DFT results

Compound & Space group & Method & L* & CIELAB red-green coordinate a* & CIELAB yellow-blue coordinate b* & C* (CIELAB color) \\
\hline
RuMg$_2$Y$_3$ & #65 & r2SCAN & 79 & -1 & 2 & 2 \\
Ga$_4$Pt$_2$YCa & #38 & r2SCAN & 78 & -2 & 4 & 4 \\
Rh$_3$Ca$_2$Li & #166 & r2SCAN & 82 & -3 & 1 & 3 \\
AlNiHo & #189 & r2SCAN & 79 & -4 & 0.00 & 4 \\
MoMnRhSi & F-43m & r2SCAN & 80 & -1 & 4 & 4 \\
InCuZrHf & #99 & r2SCAN & 75 & 2 & 5 & 6 \\
AlCu$_2$Hf$_2$ & #127 & r2SCAN & 80 & 0.00 & 3 & 3 \\
B2 dysprosium monoantimonide & - & r2SCAN+rVV10 & 67 & -8 & -7 & 10 \\